Computed values

* CdGeTeO6 (#149): HSE06+BSE n at 589 nm including e–h interaction 2.018
* ruthenium tetroxide (RuO4) (#15), external pressure of 6 GPa: r2SCAN+D3(BJ) calculated E_g (direct) 2.503 eV
* cerium tin oxide (CeSnO4) (#123), (001) biaxial strain, ε = -1.5%: HSE06 (remark: without LO-TO splitting) maximum zone-center phonon frequency (no LO-TO splitting) 653 cm⁻¹
* rubidium yttrium cesium sulfide (RbY2CsS4) (#187): HSE06 m_e* 0.52 m_0